* zinc-blende BAs, magnesium at the boron position (Mg(B)), defect charge of -1: HSE06 hybrid DFT on-site force constant of Mg (in any direction) 14.3 eV/Å²
* oxygen vacancy with incorporated nitrogen near the interface of amorphous SiO₂ on amorphous InGaZnO₄, model 2, distance from interface 1 into the amorphous InGaZnO₄: 3.2 Å: TASK (remark: one site in one model; a metastable level in HSE06; the same calculation in HSE06 missed its lab check) transition level above valence band of amorphous InGaZnO4 (+1/0) 0.21 eV, transition level above valence band of amorphous InGaZnO4 (0/-1) 0.08 eV
* wz-AlN:Zn,Ta with 4.17% Zn and 2.08% Ta as percentages of all cation sites, σ = 0, single SQS configuration, Al₄₅Zn₂TaN₄₈: r²SCAN+rVV10 longitudinal sound speed along c at open circuit 10.41 km/s
* pristine Pd(111), Si atom (in C3H9Si; bonded to 3 C, and to Pd of the surface) of the adsorbed product of the step SiMe3(NMe2) → SiMe3* + NMe2*, adsorbed at an areal density of 0.95/nm²: PBEsol ΔSCF on r²SCAN+rVV10 geometries (remark: its lab check passed, but had no case like this; the product may have lower forms) core-level Si 2p3/2 binding energy (from the Fermi level, calibrated to one measured line) 99.31 eV
* C at the (10-13)[1-210] symmetric tilt grain boundary in hcp Ru, interstitial, 4.5 solute atoms per nm²: r2SCAN meta-GGA shortest C-Ru distance 2.07 Å, Bader charge of the C solute -0.81 e, expansion normal to the boundary, relative to the clean one 0.15 Å
* AlN(0001) with a mixed 3:1 NH₂:NH₃ termination, one group on every top Al atom, reaction N-H* + Mo(NtBu)2(NMe2)2 → N-Mo(NtBu)(NHtBu)(NMe2)2* (Mo(NtBu)2(NMe2)2 = bis(tert-butylimido)bis(dimethylamido)molybdenum), surface cell area 1.00 nm²: HSE06-D3(BJ)//r²SCAN+rVV10 (remark: not checked against measurements; the polar slab has an unscreened field) reaction energy (from the separated reactants to the adsorbed products, with the surface annealed) 0.77 eV
* gas-phase reaction Al(CH3CH(CH3)O)(CH3)2 + Si(CH3)(OSiH3)3 → Al(CH3)3 + Si(OSiH3)3(OCH(CH3)2), second reactant: a molecular model of a methyl; surface modeled: a low-k organosilicate: transition-state theory with Eckart tunneling on PW6B95-D3(BJ)//ωB97X-D3(BJ) (remark: not checked against measurements; another of the model's groups binds in the highest saddle, which may lie too low) log10 of the rate constant in cm³ molecule⁻¹ s⁻¹ (100 °C, high-pressure limit) -25.1, log10 of the rate constant in cm³ molecule⁻¹ s⁻¹ (200 °C, high-pressure limit) -23.6, log10 of the rate constant in cm³ molecule⁻¹ s⁻¹ (300 °C, high-pressure limit) -22.6, log10 of the rate constant in cm³ molecule⁻¹ s⁻¹ (400 °C, high-pressure limit) -21.9
* the gas-phase dissociative electron attachment e⁻ + B(SH)3 → B(SH)2⁻ + SH: ωB97M-V//ωB97X-D3(BJ) (remark: not checked against measurements) thermochemical threshold energy at 0 K 3.20 eV
* a shorted capacitor of polar (Pca21) HfO2 (001) between Pt(111) electrodes, 8 cation planes thick, fcc Pt strained to fit the film, abrupt single-domain model, polarization counted from cubic fluorite: PBEsol with a finer k-mesh on r²SCAN+rVV10 geometries (remark: the same calculation in HSE06 missed its lab check; the electrode is strained by up to 6.2%; an electrode reconstructed) electron barrier (interface that the polarization points away from) 2.74 eV, electron barrier (interface that the polarization points toward) 2.96 eV, hole barrier (interface that the polarization points away from) 1.66 eV, hole barrier (interface that the polarization points toward) 1.44 eV
* In-Ga-Zn oxide (amorphous, 1:1:4 metal atomic ratio), O atom (bonded to 3 In; to 3 In and 1 Zn without the defect; 2.95 Å from the defect) at interstitial H (charge +1; as a hydroxyl; nearest metals In at 2.5 Å, Zn at 2.5 Å, Zn at 2.5 Å, Zn at 2.7 Å and In at 2.8 Å): LAK on r²SCAN geometries (remark: such values missed their lab check; a learned potential made the glass; includes a lasting rearrangement of the glass) quadrupole coupling C_Q of ¹⁷O 3.76 MHz
* amorphous InGaZnO₄, O atom (bonded to 2 Ga and 2 Zn; to 1 Ga and 2 Zn without the defect; 3.00 Å from the defect) at interstitial H (charge -1; as a hydroxyl; nearest metals Zn at 2.3 Å, Ga at 2.5 Å, Zn at 2.8 Å, Ga at 2.9 Å and Ga at 3.2 Å): r2SCAN meta-GGA (remark: such values missed their lab check; a learned potential made the glass; it may ionize in a larger cell; metals trap two of the electrons, and in HSE06 such forms are almost never as stable as charge +1; includes a lasting rearrangement of the glass) quadrupole coupling C_Q of ¹⁷O -2.08 MHz, field-gradient asymmetry η 0.80
* short-circuited Rh(111)/wurtzite ZnO(0001)/Rh(111) capacitor, 8 cation planes thick, fcc Rh strained to fit the film, abrupt single-domain model, at the interface that the polarization points toward: r²SCAN+rVV10 (remark: not checked against measurements) areal density of contacts from the film's Zn to the electrode's Rh 25.9 per nm², shortest length of contacts from the film's Zn to the electrode's Rh 2.54 Å, mean length of contacts from the film's Zn to the electrode's Rh 2.71 Å